Li3RuO4 (P2/c, No. 13) | DFT (PBE) | energy of formation: -1.62 eV/atom
FeCuP (P4/nmm, No. 129) | r2SCAN meta-GGA | energy of formation: -0.18 eV/atom
NiAs-type VP (P63/mmc), no spin | r2SCAN meta-GGA | energy of formation: -0.89 eV/atom; vs experiment: VP (P63/mmc): formation enthalpy = -255.2 kJ/mol (298 K)
InTaSe2 (P-6m2, No. 187) | r²SCAN+rVV10 | energy of formation: -0.75 eV/atom
K3CuC4 (P63/mmc, No. 194) | r2SCAN meta-GGA | energy of formation: 0.21 eV/atom
CrTeO3F3 (R3) | r²SCAN+U | energy of formation: -1.91 eV/atom
NaVCl2F4 (C2/m) | r2SCAN meta-GGA | energy of formation: -2.47 eV/atom
KRh2Te2 (I4/mmm, No. 139), NM calculation | r²SCAN+rVV10 | energy of formation: -0.51 eV/atom